Simulation summary

Formula  Space group  Functional  Vibrational free energy at 50 K [meV atom⁻¹]  Vibrational free energy at 100 K [meV atom⁻¹]  Vibrational free energy at 200 K [meV atom⁻¹]  Vibrational free energy at 298 K [meV atom⁻¹]  Vibrational free energy at 600 K [meV atom⁻¹]  Vibrational free energy at 1000 K [meV atom⁻¹]
ottemannite ditin trisulfide  -  r2SCAN+rVV10  34  30  10  -19  -151  -386
Ca3Mn2O14Si4  C2/c  r2SCAN+U  84  83  76  62  -12  -163